inverse spinel dizinc stannate in P4₁22, lanthanum dopant on a tin site; r2SCAN meta-GGA (remark: this charge state isn't settled); QTAIM charge of the La atom with the defect in the +1 charge state 2.06 e